According to evGW0@r²SCAN, Au1 Cs1 Se2 [#127] (at a pressure of 1 GPa) has a calculated band gap of 2.3 eV.

At the HSEsol level, Ba1 Si1 Zn2 [#194] shows a calculated band gap of 0.0 eV.

At the evGW0@r²SCAN level, Al1 As1 Ga1 P1 [#25] (at a pressure of 1.5 GPa) shows a calculated band gap of 1.9 eV.

At the HISS level, Cr7Ge [Pm-3] (-2% biaxial strain in the (111) plane) shows a calculated band gap of 0.0 eV.